According to ωB97X-D3(BJ), the gas-phase oxidative addition MoHCp(CO)2 + HI → MoH2CpI(CO)2 has a Mo Hirshfeld charge (product) of 0.32 e.